First-principles data

Formula & Theory & Remark & ΔE_rxn (electronic) [eV] & Gibbs free energy of reaction at 200 °C and 1 bar partial pressure of each gas [eV] & Gibbs free energy of reaction at 300 °C and 1 bar partial pressure of each gas [eV] & Gibbs free energy of reaction at 400 °C and 1 bar partial pressure of each gas [eV] \\
\hline
reaction TiCpCl3(g) + 7/2 SiH4(g) → TiSi2(s) + CpH(g) + 3/2 SiCl2(g) + 13/2 H2(g) & optB88-vdW//rev-vdW-DF2 & this method missed its lab check, putting depositions too far uphill & 3.01 & 0.21 & -0.32 & -0.86 \\
the reaction WCl5(g) + 5/2 H2O(g) → W(s) + 5/4 O2(g) + 5 HCl(g) & rev-vdW-DF2 & this method missed its lab check, putting depositions too far uphill & 6.77 & 4.67 & 4.33 & 3.99 \\